First-principles data

* perovskite-type BaTiO$_{3}$ in which lead replaces 1 of the barium atoms in 8 formula units, SG R3m, σ$_{ij}$ = 0: r²SCAN+rVV10 (remark: not checked against measurements) ⟨Ba–X⟩ bond length 2.825 Å, shortest Ba bond length 2.747 Å, effective number of neighbours coordinating barium 11.9, Δr$_{max}$(Ba) from the ideal site 0.12 Å, ⟨Pb–X⟩ bond length 2.759 Å, shortest Pb bond length 2.583 Å
* perovskite BaTiO3 with 4 Ca for Ba and 4 Hf for Ti in 8 formula units, one quasi-random cell, stress-free, space group P1: r²SCAN+rVV10 (remark: not checked against measurements) ⟨Ba–X⟩ bond length 2.810 Å, shortest Ba bond length 2.622 Å, effective number of neighbours coordinating barium 10.5, Δr$_{max}$(Ba) from the ideal site 0.15 Å, ⟨Ca–X⟩ bond length 2.540 Å, shortest Ca bond length 2.360 Å